Simulation summary

Crystal; Symmetry; Case; Method; Remark; ¹⁴N principal hyperfine coupling constant (smallest in magnitude) [MHz]; Principal component of A(¹⁴N) with the second-largest magnitude [MHz]; Largest-magnitude principal component of the nitrogen-14 hyperfine interaction [MHz]; Core spin-polarisation contribution to the ¹⁴N Fermi contact term [MHz]
wurtzite GaN; #186; N interstitial (Nᵢ), charge 0, spin 1/2, about Cs symmetry, nucleus: N with 4 Ga at 1.92 to 1.97 Å, 3.77 Å from the atom with the most spin, mean of 2 alike; HSE06 hybrid DFT; -; 3.81; 3.81; 7.71; -1.14
wurtzite AlN; -; vacancy–O complex (Vac(Al)–O(N)), charge -1, spin 1/2, about C1 symmetry, nucleus: N with 4 Al at 1.88 to 1.90 Å, 2.9 Å from the atom with the most spin; HSE06 hybrid DFT; -; 1.56; 1.56; 6.83; -1.57
sinoite (N₂OSi₂); -; Fe on the Si site (Fe(Si)), charge 0, spin 2, about C1 symmetry, nucleus: N with 2 Si at 1.70 Å and 1 Fe at 1.88 Å, 1.88 Å from the atom with the most spin; HSE06 hybrid DFT; -; 6.04; 9.05; 10.4; -2.06
β-N₄Si₃; -; N vacancy defect (Vac(N)), charge +2, spin 1/2, on the N site with 3 Si at a mean 1.73 Å, about Cs symmetry, nucleus: N with 3 Si at 1.68 to 1.76 Å, 1.68 Å from the atom with the most spin, mean of 4 alike; HSE06 hybrid DFT; this charge is never the stable one; 3.23; 3.28; 6.87; -1.00